DFT results

HfSiC2 in R3m | PET-OMat-S (machine-learned potential) | volume 13.4 Å³/atom
Ta2Nb4Se15 in Cm | r2SCAN | volume 26.9 Å³/atom
Mg4SSe3 in Cm, Cm order with 42% unlike pairs | MACE-MPA-0 (machine-learned potential) | volume 26.2 Å³/atom
LiSbCl2I2 in P3m1, at 3 GPa | PBE+D3(BJ) | volume 24.5 Å³/atom